Computed values

Formula, Space group, Theory, K0 [GPa]
K4Na2PAs, P-6m2, HISS, 18